Calculated properties

r2SCAN meta-GGA gives rock salt yttrium antimonide (Fm-3m, No. 225) an effective isotropic shear modulus μ of 40.4 GPa, an isotropic Young's modulus of 100 GPa, an isotropic Poisson ratio ν of 0.239, an elastic constant C11 of 153 GPa, an elastic constant C12 of 19.6 GPa and an elastic constant C13 of 19.6 GPa. optB86b-vdW gives triclinic copper tungstate an effective isotropic shear modulus μ of 53.5 GPa, an isotropic Young's modulus of 138 GPa, an isotropic Poisson ratio ν of 0.291, an elastic constant C11 of 173 GPa, an elastic constant C12 of 104 GPa and an elastic constant C13 of 97.6 GPa.